Compound & Symmetry & Case & Theory & Isomer shift against InSb (Sb) [mm/s] & Quadrupole coupling (Sb) [mm/s] & Field gradient Vzz (Sb) [×10²¹ V/m²] & Field gradient's asymmetry (Sb) \\
\hline
La5Ge2Sb & I4/mcm & 121Sb Mössbauer spectrum & r2SCAN & 1.36 & -0.31 & 0.71 & 0.00 \\